crystal & space group & system & functional & remark & defect formation enthalpy ΔHf [eV] \\
\hline
orthorhombic SrIn & Fdd2 & neutral In vacancy, Wyck. 16b, frac. coords. 0.12 0.21 0.96, In-rich environment & r²SCAN & - & 1.70 \\
orthorhombic Bi4O4Se3 & Amm2 & neutral O vacancy, Wyck. 2b, frac. coords. 0.5 0 0.61, O-rich environment & r²SCAN & Another defect let the crystal relax to a form that is 5 meV per atom lower, so the crystal is unstable at 0 K, and these numbers are for the undistorted form & 3.39 \\
GeSeS & P21/c & neutral S vacancy, S-rich & r2SCAN+rVV10 & - & 1.46 \\
cubic Sc3Ni20B6 & Fm-3m & neutral B vacancy, B-rich & r²SCAN & - & 2.23 \\
monoclinic Ca5Pd2 & C2/c & neutral Ca vacancy, 8f site at (0.22, 0.08, 0.32), Ca-rich conditions & r²SCAN & - & 1.51 \\
BaHo2PdO5 & P4/mbm & neutral Ba vacancy, Ba-rich & r²SCAN & - & 7.74 \\
orthorhombic BaAu3In3 & Pmmn & neutral Ba vacancy, Ba-rich & r²SCAN & - & 3.46 \\
SrPt2ZnAl & I-4m2 & neutral Sr vacancy, Sr-rich & r²SCAN & - & 3.74 \\
Ga2Te5 & I4/m & neutral Ga vacancy, Ga-rich & r2SCAN+rVV10 & - & 2.87 \\
Dy3Ni6Al2 & Im-3m & neutral Ni vacancy, Ni-rich & r²SCAN & - & 1.81 \\
ThCr2Si2-type YIr2Si2 & - & neutral Ir vacancy, Ir-rich & r²SCAN & - & 2.39 \\
tetragonal Sr2Cu2ZnO2S2 & I4/mmm & neutral O vacancy, O-rich & r²SCAN & - & 5.03 \\
cubic Na8SnSb4 & Fd-3m & neutral Sn vacancy, Sn-rich & r2SCAN+rVV10 & ends as Sb on Sn's site beside a vacancy of Sb & 1.68 \\
monoclinic HgWO4 & C2/c & neutral Hg vacancy, Hg-rich & r²SCAN & - & 4.15 \\
cubic Si7C & P-43m & neutral Si vacancy, Wyckoff position 4e at (0.22, 0.22, 0.22), Si-rich limit & r²SCAN & - & 2.30 \\
cubic Zr6Cu7Zn16 & Fm-3m & neutral Zn vacancy, 32f site at (0.12, 0.12, 0.12), Zn-rich conditions & r²SCAN & ends as Cu on Zn's site beside a vacancy of Cu & 1.18 \\
cubic Ti3MoN4 & Pm-3m & neutral Mo vacancy, Mo-rich & r²SCAN & Another defect let the crystal relax to a form that is 8 meV per atom lower, so the crystal may be unstable, though in a metal so small a gain may come from the sampling of k-points & -1.15 \\
PdP3 & Im-3 & neutral Pd vacancy, Pd-rich & r²SCAN & - & 2.53 \\
cubic La3Cu3Bi4 & I-43d & neutral La vacancy, La-rich & r2SCAN+rVV10 & - & 4.81 \\
orthorhombic Mo2BC & Cmcm & neutral B vacancy, B-rich & r²SCAN & - & 1.01 \\
FeB-type YNi & Pnma & neutral Ni vacancy, Ni-rich & r²SCAN & - & 1.11 \\
rhombohedral ordered Ga0.5Al1.5O3 & R-3 & neutral O vacancy, 18f site at (0.01, 0.71, 0.37), O-rich conditions & r²SCAN & - & 6.13 \\
orthorhombic Ba2MnTe3 & Pnma & neutral Ba vacancy, Wyckoff position 4c at (0.25, 0.25, 0.96), Ba-rich limit & r2SCAN+rVV10 & - & 6.06 \\
orthorhombic Ti3TaC4 & Cmmm & neutral Ta vacancy, Ta-rich & r²SCAN & - & 6.94 \\